Computed values

Q: What does r2SCAN+rVV10 give for the reaction Al-O + HBr → Al-Br + H-O of one molecule with one Al-O bond in vitreous Al<sub>3</sub>O<sub>3</sub>N (at one 1.84 Å bond picked as typical, with the attacked Al bonded to 4 O and 1 N, and the leaving O to 3 Al at angles of 95° and 122° to the bond, before the molecule comes) (remark: a learned potential made the glass)?
A: The q<sub>Bader</sub>(attacked Al) is 2.49 e and the atoms-in-molecules (AIM) net charge of the leaving oxygen is -1.67 e.